Simulation summary

PBEsol+D3(BJ) run on H3LiNaRb (space group Imm2) (remark: doubtful: it includes the strain energy of another functional's geometry) finished: RbNa2H3–RbLi2H3 mixing energy (Immm endmembers as reference) = 16.74 meV atom⁻¹